Calculated properties

formula  symmetry  system  method  remark  defect formation energy [eV]
SrZn₂Sb₂  P3̄m1  neutral strontium vacancy, 30-atom cell, from the pure elements  MACE-MPA-0 (machine-learned potential)  -  2.90
Ti2SSe3  P3m1  neutral Se vacancy (site 2 of 3), 24-atom cell, from the pure elements  PBE+D3(BJ)  -  2.96
SiGe  Pmma  neutral Ge-on-Si antisite, under +3% of biaxial strain in the (010) plane ({110} on the underlying cubic axes), 32-atom cell, Si-rich  DFT (LDA)  doubtful: it includes the strain energy of another functional's geometry  -0.22
MgCdIn₄O₈  F4̄3m  neutral magnesium-on-indium antisite, 28-atom cell, from the pure elements  DFT (LDA)  doubtful: it includes the strain energy of another functional's geometry  0.01
AuCuSn2  R3  neutral Cu vacancy (site 3 of 3), 24-atom cell, from the pure elements  DFT-PBE  -  0.26
Mg₂SSe  Cm  neutral magnesium vacancy (site 6 of 6), 36-atom cell, from the pure elements  MS2  doubtful: it includes the strain energy of another functional's geometry  5.34
antiperovskite Ti₃AlC  -  neutral carbon vacancy, 40-atom cell, from the pure elements  DFT (LDA)  doubtful: it includes the strain energy of another functional's geometry  2.69
WTiIr₂O₈  Immm  neutral oxygen vacancy (next to 2 Ir and 1 Ti), 24-atom cell, from the pure elements  DFT-PBEsol  -  3.75